PBE0 gives Zn6S5Se in C2 a calculated maximum bandgap in the neighbourhood of the Fermi energy of 3.674 eV and a calculated energy gap between occupied and unoccupied states of 3.674 eV.
r2SCAN predicts that the (110) surface of ScIrGa₂ in #63 (film thickness 7.7 Å) has a D(E) averaged from about 0.2 eV below to about 0.2 eV above E_F of 0.563 states/eV per atom.
OFR2 gives Sb₂CrS₆ in #12 a net spin moment of 0.27 μ_B/atom.
PBEsol gives Zr₄PtZn in #12 a D(E) averaged from about 0.2 eV below to about 0.2 eV above E_F of 0.700 states/eV per atom.